DFT-PBEsol gives a V_Si[0] center (site 2 of 4) in Sn2Si2Ge3 (P1) (42-site supercell, all Δμ = 0 relative to the elemental phases) (remark: doubtful) an E_f of 1.2 eV.
DFT-PBEsol gives a V_Ru[0] center (next to 3 Al, 3 Ni, 3 Ru and 5 Ti) in Ti2Ru2NiAl (P3m1) (36-site supercell, all Δμ = 0 relative to the elemental phases) an E_f of 1.6 eV.
N12 gives a He_i[0] center in CaLaGaSi (Amm2) (28-site supercell, all Δμ = 0 relative to the elemental phases) (remark: doubtful: it includes the strain energy of another functional's geometry) an E_f of 0.9 eV.
hybrid DFT (HSE06) predicts that a Cu_Co[0] center in CoAgCu (C2/m) (36-site supercell, all Δμ = 0 relative to the elemental phases) (remark: doubtful: it includes the strain energy of another functional's geometry) has an E_f of -0.8 eV.
PET-MAD-S 1.6 (machine-learned potential) gives a V_S[0] center (site 2 of 3) in a sheet of Hf2PtS3Se3 (27-site supercell, all Δμ = 0 relative to the elemental phases) an E_f of 2.0 eV.
DFT-PBEsol gives a V_Se[0] center in CrAsSe (Pca21) (24-site supercell, all Δμ = 0 relative to the elemental phases) an E_f of 3.1 eV.
r2SCAN+rVV10 gives an O_i[0] center in La2MnNiO6 (P21/c) (40-site supercell, all Δμ = 0 relative to the elemental phases) (remark: doubtful: the cells may differ in a second way, such as a distortion that only some of them made, so their differences needn't come from the stated change) an E_f of 2.1 eV.
DFT (LDA) gives a neutral Al-on-Cu antisite (site 1 of 5) in Ca2Cu7Al3 (P2/m) (24-atom cell, from the pure elements) (remark: doubtful: it includes the strain energy of another functional's geometry) an E_f of -0.5 eV.
hybrid DFT (HSE06) predicts that a V_W[0] center in Be12W (I4/mmm) (in the beryllium-rich limit, using a cell of 52 atoms) (remark: doubtful: it includes the strain energy of another functional's geometry) has an E_f of 1.8 eV.
vdW-DF predicts that a Li_i[0] center in ordered WS0.5Se1.5 (Imm2) (24-site supercell, all Δμ = 0 relative to the elemental phases) (remark: doubtful: it includes the strain energy of another functional's geometry) has an E_f of 0.0 eV.
r2SCAN+SOC gives a V_Sn[0] center (4-fold site) in tin sesquiselenide (Sn2Se3) (Cc) (in the selenium-rich limit, using a cell of 30 atoms) (remark: doubtful: it includes the strain energy of another functional's geometry) an E_f of 0.7 eV.
TM predicts that a neutral H interstitial in MgCd3O4 (Cmmm) (32-atom cell, from the pure elements) has an E_f of 0.9 eV.
PET-OMAD-S (machine-learned potential) gives a C_i[0] center in Hf3NbC4 (Cmmm) (32-site supercell, all Δμ = 0 relative to the elemental phases) an E_f of 3.9 eV.
PET-OMAD-S (machine-learned potential) gives a Ti_Hf[0] center (site 1 of 2) in Hf4ZrTiN6 (P3) (36-site supercell, all Δμ = 0 relative to the elemental phases) an E_f of 0.2 eV.
PET-OMat-S (machine-learned potential) predicts that a V_In[0] center in AgCu4In (F-43m) (24-site supercell, all Δμ = 0 relative to the elemental phases) has an E_f of 1.5 eV.
optB88-vdW predicts that an Al_Y[0] center in Y2Au3Al4Sn (P-4m2) (40-site supercell, all Δμ = 0 relative to the elemental phases) (remark: doubtful: it includes the strain energy of another functional's geometry) has an E_f of 3.3 eV.
DFT-PBEsol predicts that a V_Ga[0] center in MnGa2SbO8 (Cmmm) (24-site supercell, all Δμ = 0 relative to the elemental phases) has an E_f of 8.7 eV.
DFT (LDA) predicts that a N_i[0] center in Li4Ca3Si2N6 (C2/m) (30-site supercell, all Δμ = 0 relative to the elemental phases) (remark: doubtful: it includes the strain energy of another functional's geometry) has an E_f of 1.6 eV.
SevenNet-0 (machine-learned potential) predicts that a neutral Fe vacancy in BaMnFeAs2 (I-4m2) (25-atom cell, from the pure elements) has an E_f of 0.6 eV.
MACE-MPA-0 (machine-learned potential) predicts that a V_Se[0] center (4-fold site) in PbCdZn6Se8 (P-42m) (32-site supercell, all Δμ = 0 relative to the elemental phases) has an E_f of 2.8 eV.
hybrid DFT (HSE06) predicts that a neutral Cl interstitial in CsLiTeCl6 (P312) (27-atom cell, from the pure elements) (remark: doubtful: it includes the strain energy of another functional's geometry) has an E_f of 1.1 eV.
hybrid DFT (HSE06) gives a V_O[0] center (next to 1 Fe) in K2TiFeO6 (P4mm) (40-site supercell, all Δμ = 0 relative to the elemental phases) (remark: doubtful: it includes the strain energy of another functional's geometry) an E_f of 0.0 eV.
hybrid DFT (HSE06) predicts that a H_i[0] center in GaGeSb (R-3m) (24-site supercell, all Δμ = 0 relative to the elemental phases) (remark: doubtful: it includes the strain energy of another functional's geometry) has an E_f of 1.4 eV.
DFT-PBEsol predicts that a neutral Cd-on-Mg antisite in MgCdZn2O4 (P2/m) (32-atom cell, from the pure elements) has an E_f of 3.3 eV.
PET-OMat-S (machine-learned potential) predicts that a V_Pt[0] center (next to 3 Ca and 6 Ge) in CaPtGe (P31m) (27-site supercell, all Δμ = 0 relative to the elemental phases) has an E_f of 2.1 eV.
DFT-PBEsol gives a neutral Sb vacancy (site 4 of 4) in InAlAsSb (Cm) (32-atom cell, from the pure elements) an E_f of 2.1 eV.
DFT-PBEsol gives a v_Ta[0] center in TaNb4VN6 (R3) (48-site supercell, all Δμ = 0 relative to the elemental phases) an E_f of 2.6 eV.
DFT-PBEsol gives a V_Sc[0] center (site 3 of 3) in Sc2GeO5 (C2/c) (48-site supercell, all Δμ = 0 relative to the elemental phases) an E_f of 14.9 eV.
hybrid DFT (HSE06) gives a V_Ti[0] center in TiW7 (P4/mmm) (in the titanium-rich limit, using a cell of 32 atoms) (remark: doubtful: it includes the strain energy of another functional's geometry) an E_f of 5.1 eV.
OFR2 predicts that a N_i[0] center in MgZr3N (Cmcm) (30-site supercell, all Δμ = 0 relative to the elemental phases) (remark: doubtful: it includes the strain energy of another functional's geometry) has an E_f of -3.1 eV.
DFT (r2SCAN) predicts that a Nb_Ru[0] center in Nb2MoRu (P4/mmm) (32-site supercell, all Δμ = 0 relative to the elemental phases) has an E_f of 0.7 eV.
DFT-PBEsol predicts that a V_Pb[0] center (site 6 of 7) in Pb7SnSe3Te5 (P1) (32-site supercell, all Δμ = 0 relative to the elemental phases) has an E_f of 1.7 eV.